DFT results

Calculations on HfFeIr2CoNiGa2 (space group I2_12_12_1) with PBEsol yield a mean distance from Ni to its 13 nearest neighbours of 2.720 Å.
With PBEsol, we obtain for Hf2Fe2Ir4Co3NiGa4 (space group Fmm2) a mean distance from Ni to its 13 nearest neighbours of 2.721 Å.
With r2SCAN, we obtain for TiNb5CoNi5 (space group Imm2) a mean distance from Ni to its 13 nearest neighbours of 2.755 Å.